- asymmetric 14.6° tilt grain boundary about [0001], (5 -9 4 0)/(1 -3 2 0) in hcp Ru: r2SCAN meta-GGA excess volume per area 0.21 Å, shortest Ru-Ru distance 2.38 Å
- the asymmetric 71° grain boundary (0 -1 1)/(2 -3 1) in δ-Ni2Si: r2SCAN meta-GGA excess volume per area 0.10 Å, shortest Si-Si distance 2.49 Å, shortest Si-Ni distance 2.20 Å, shortest Ni-Ni distance 2.41 Å
- asymmetric 81° grain boundary (5 -2 2)/(-9 5 -6) in L10 TiAl: r2SCAN meta-GGA (remark: without spin, though a magnetic state lies lower) excess volume per area 0.25 Å, shortest Al-Al distance 2.51 Å, shortest Al-Ti distance 2.52 Å, shortest Ti-Ti distance 2.49 Å
- antiphase boundary on (0 0 1) with displacement vector 1/2[1 0 0] in fluorite CoSi2: r2SCAN meta-GGA excess volume per area 0.02 Å, shortest Si-Si distance 2.64 Å, shortest Si-Co distance 2.28 Å, shortest Co-Co distance 2.58 Å